Task: estimate the rSCAN result for MoSn2S2Se4 (space group P-3m1) (at 1.5 GPa).
Answer: N(E) within ~0.2 eV of EF 0.193 states/eV per atom

Q: What does GGA-PBE give for Al2 As1 N1 (space group P-4m2)?
A: The N(E) within ~0.2 eV of EF is 0.246 states/eV per atom and the average Fermi velocity is 5.181 10⁵ m/s.

Q: What does r2SCAN+rVV10 give for Ni6 Si1 Te2 (space group I4mm)?
A: The N(E) within ~0.2 eV of EF is 0.556 states/eV per atom.

Task: estimate the LDA result for ReTe2 (rhenium telluride) (space group P63/mmc).
Answer: N(E) within ~0.2 eV of EF 0.912 states/eV per atom

Task: estimate the optB88-vdW result for HgTlAsCl (space group P3m1) (at 2 GPa) (remark: doubtful).
Answer: N(E) within ~0.2 eV of EF 0.201 states/eV per atom and average Fermi velocity 8.217 10⁵ m/s

Q: What does r²SCAN give for the Pd-Au-Cu compound PdAu2Cu (space group P3m1) (P = 8 GPa)?
A: The N(E) within ~0.2 eV of EF is 0.372 states/eV per atom.

Q: What does optB88-vdW give for C1 N1 Nb2 (space group P3m1)?
A: The N(E) within ~0.2 eV of EF is 0.705 states/eV per atom and the average Fermi velocity is 3.667 10⁵ m/s.

Task: estimate the r²SCAN result for a two-dimensional (2D) nanosheet of S2 Te2 V1 W1.
Answer: N(E) within ~0.2 eV of EF 0.346 states/eV per atom, spin polarization near EF -41.18 % and largest single-site spin moment (m_max) 0.763 Bohr magnetons

Task: estimate the GGA-PBEsol result for HfZr2N3 (hafnium zirconium nitride) (space group P-3m1).
Answer: N(E) within ~0.2 eV of EF 0.304 states/eV per atom

Task: estimate the GGA-PBEsol result for Ge1 Si3 Ti3 Zr1 (space group Pm).
Answer: N(E) within ~0.2 eV of EF 0.369 states/eV per atom

Task: estimate the LAK result for Ta2VN3 (tantalum vanadium nitride) (space group P-6) (lattice fixed to that of Ta2NbN3).
Answer: N(E) within ~0.2 eV of EF 0.181 states/eV per atom

Q: What does GGA-PBEsol give for SrCu2N2 (strontium copper nitride) (space group P2/m) ((010) biaxial strain, ε = +0.75%)?
A: The N(E) within ~0.2 eV of EF is 0.689 states/eV per atom, the strain energy is 0.791 meV per atom and the average in-plane stress (σxx + σyy)/2 (tensile > 0) is 1.407 GPa.